* near-interfacial (V_O + NH) defect in a-SiO₂/a-InGaZnO₄ heterostructure model 2, a-SiO₂ side of interface 2, d = 5.7 Å: HISS (remark: one site in one model; shallow levels aren't counted) Fermi-level-independent charge state in the band gap of amorphous InGaZnO₄ 0.00 e
* an O vacancy near the interface of amorphous Al2O3 on amorphous InGaZnO4, 3.1 Å into the amorphous Al2O3 from interface 2, at a site bonded to 3 Al: HSE06 hybrid DFT (remark: one site in one model; shallow levels aren't counted; a lower structure may be missing) Fermi-level-independent charge state in the band gap of amorphous InGaZnO₄ 2 e
* near-interfacial H_i defect in an a-HfO₂/a-InGaZnO₄ stack, site in a-HfO₂ at 1.8 Å from interface no. 1, bound to 1 O in the +1 state and to 1 In plus 1 Zn in the -1 state: HISS (remark: one site in one model; shallow levels aren't counted) Fermi-level-independent charge state in the band gap of amorphous InGaZnO₄ 1 e